Calculated properties

When Al5P4As in R3m, No. 160 is calculated with PBEsol (remark: doubtful: it includes the strain energy of another functional's geometry), the ΔEf is -0.54 eV atom⁻¹.
When cubic antiperovskite Ca3NSb is calculated with MACE-MPA-0 (machine-learned potential), the bulk modulus K is 59 GPa.
When HfTaO4 in I41/a is calculated with revPBE (remark: doubtful: it includes the strain energy of another functional's geometry), the energy relative to the R-3m phase is -21.56 meV atom⁻¹.
When WMoP2Cl2 in P-6m2, No. 187 is calculated with PBE+D3(BJ), the bulk modulus K is 68 GPa.
We ran PET-OMat-S (machine-learned potential) on TiWSe2 in P-3m1, No. 164 and found that its polycrystalline shear modulus in the Voigt-Reuss-Hill approximation is 81.47 GPa, its VRH Young's modulus is 205.9 GPa, its C11 is 210.8 GPa, its C12 is 83.55 GPa, its C13 is 122.6 GPa and its C33 is 246.6 GPa.
We ran MACE-MPA-0 (machine-learned potential) on Fe9PtPd2 in P4/mmm, No. 123 ((001) biaxial strain, ε = +0.5%) and found that its strain energy per atom is 0.098 meV atom⁻¹ and its mean biaxial stress (tension positive) is 0.218 GPa.
When CdInGaO4 in Imma, No. 74 ((100) biaxial strain, ε = -0.75%) is calculated with HSE06@PBE, the calculated Eg (direct) is 2.452 eV.
We ran Tersoff (force field) on 4H-SiC in P63mc (started as P63mc) and found that its energy relative to the P3m1 phase is 0.00 meV atom⁻¹.
When Ba2VRuO6 in P4/mmm, No. 123 is calculated with PET-OMat-S (machine-learned potential), the bulk modulus K is 156 GPa.
When RuAgO3 in Fd-3m, No. 227 (uniaxial [111] strain of +1.5%) is calculated with LDA, the DOS within ~0.4 eV of EF is 0.770 states/eV per atom, the strain energy per atom is 1.529 meV atom⁻¹ and the uniaxial tensile stress (negative in compression) is 2.988 GPa.
When SrPbTi2O6 in Fm-3m, No. 225 (uniaxial [111] strain of +1.5%) is calculated with PET-OMAD-S (machine-learned potential), the volume is 12.0 Å³/atom.
When YSc4N5 in Immm, No. 71 ((001) biaxial strain, ε = -3%) is calculated with PBE, the strain energy per atom is 31.83 meV atom⁻¹ and the mean biaxial stress (tension positive) is -14.29 GPa.
We ran PBE on ZrRuN2 in P-6m2 and found that its volume is 11.2 Å³/atom.
We ran WC on Mn4HgPb in P-6m2 (+2.4% biaxial strain in the (10-10) plane) and found that its net spin moment is 0.04 μ_B/atom.
We ran PBE on tetragonal perovskite monostrontium ruthenate in I4/mcm, No. 140 and found that its a-axis length is 5.560 Å, its lattice parameter c is 8.045 Å, its crystallographic density Dx is 6.322 g/cm³, its mean nearest-neighbor separation is 2.116 Å, its minimum first-shell distance around O is 2.000 Å and its longest O bond length in the first coordination shell is 2.011 Å. When SrRuO3 (orthorhombic, Pnma) is measured, the density is 6.484 g/cm³.
When HfZr3CN3 in Amm2, No. 38 (uniaxial [001] strain of -3.6%) is calculated with PBEsol, the longest N bond length in the first coordination shell is 2.327 Å and the average transverse strain is 0.589 %.
When GeSi3O8 in P312 (P312 order with 38% unlike pairs) is calculated with PBE (remark: doubtful: it includes the strain energy of another functional's geometry), the ΔEf is -2.49 eV atom⁻¹.
When zinc-blende SiGe in F-43m, No. 216 ((001) biaxial strain, ε = -2.25%) is calculated with GW (G0W0 from PBE), the calculated Eg (direct) is 2.663 eV.
When Ba2TiRuO6 in P4/mmm, No. 123 ((001) biaxial strain, ε = -1.5%) is calculated with WC, the DOS within ~0.2 eV of EF is 0.365 states/eV per atom.
We ran PBE on FeAl2B6 in R-3m, No. 166 and found that its volume is 8.2 Å³/atom.
When InGaO3 in R3c, No. 161 ((11-20) biaxial strain, ε = -1.6%) is calculated with LDA, the strain energy per atom is 5.344 meV atom⁻¹ and the mean biaxial stress (tension positive) is -5.046 GPa.
We ran PW91 on AlF3 in Pm-3m (-1.5% uniaxial strain along [001]) and found that its calculated energy gap is 7.76 eV. As measured, unstrained AlF3 (R-3c) has a band gap of 11.0 eV (approximate value).
We ran r²SCAN on Mg2CdZnSe4 in Pm, No. 6 and found that its volume is 26.0 Å³/atom.
We ran PET-OMAD-S (machine-learned potential) on CoNiGeSi in P21, No. 4 (uniaxial [010] strain of +2.4%) and found that its strain energy per atom is 3.145 meV atom⁻¹ and its uniaxial tensile stress (negative in compression) is 3.524 GPa.